{"formula": "otherwise hydrogen-covered silicon (001)-(2×1) surface", "case": "reaction SiH2Cl* → SiH* + HCl(g) (elimination from an adsorbed fragment; the group's Cl leaves with one of its own H atoms) at the two atoms of one dimer (Ge-SiH2Cl and Ge-H), 2.36 nm² simulation cell", "xc": "transition-state theory on ωB97M-V//r2SCAN+rVV10 with a CCSD(T) cluster correction", "remark": "not checked against measurements", "log10 of the rate constant of crossing the barrier in s⁻¹ (from the start of the path, 400 °C)": -9.6, "log10 of the rate constant of crossing the barrier in s⁻¹ (from the start of the path, 600 °C)": -4.2, "log10 of the rate constant of crossing the barrier in s⁻¹ (from the start of the path, 800 °C)": -0.8, "log10 of the rate constant of crossing the barrier in s⁻¹ (from the start of the path, 1000 °C)": 1.5}
{"formula": "otherwise H-covered Si(111)", "case": "reaction CH3* + H* → CH4(g) (recombinative desorption) at two neighbouring top atoms (Si-CH3 and Si-H), 1.15 nm² cell", "xc": "transition-state theory on HSE06-D3(BJ)//r2SCAN+rVV10", "remark": "r2SCAN+rVV10 missed its lab check on barriers; a state with two lone dangling bonds may have a lower, spin-polarized form", "log10 of the rate constant of crossing the barrier in s⁻¹ (400 °C)": -9.8, "log10 of the rate constant of crossing the barrier in s⁻¹ (600 °C)": -4.5, "log10 of the rate constant of crossing the barrier in s⁻¹ (800 °C)": -1.2, "log10 of the rate constant of crossing the barrier in s⁻¹ (1000 °C)": 1.1}
{"formula": "amorphous SiO2 with 4.1 OH per nm²", "case": "reaction O-H* + (O)2AlEt* → (O)3Al* + C2H6 (later ligand exchange; following O-H* + AlEt3 → O-AlEt2* + C2H6 and then O-H* + O-AlEt2* → (O)2AlEt* + C2H6; the grafted Al is bonded to two O of the surface), 1.45 nm² cell", "xc": "transition-state theory on ωB97M-V//r2SCAN+rVV10", "remark": "r2SCAN+rVV10 missed its lab check on barriers; may be largely strain; one patch of a glass that a learned potential made", "log10 of the rate constant of crossing the barrier in s⁻¹ (100 °C)": -7.2, "log10 of the rate constant of crossing the barrier in s⁻¹ (200 °C)": -3.0, "log10 of the rate constant of crossing the barrier in s⁻¹ (300 °C)": -0.3, "log10 of the rate constant of crossing the barrier in s⁻¹ (400 °C)": 1.6}